{"formula": "wurtzite gallium nitride", "case": "Ge_{N} defect, charge 0, spin 1/2, about C1 symmetry, nucleus: Ga with 3 N at 1.91 to 1.93 Å and 1 Ge at 2.33 Å, 2.33 Å from the atom with the most spin", "xc": "PBEsol on HSE06 geometries", "remark": "the isotropic part lacks core polarization", "A_iso(⁶⁹Ga) [MHz]": 197, "dipolar hyperfine coupling T(⁶⁹Ga) (A∥ = A_iso + 2T) [MHz]": 55.6}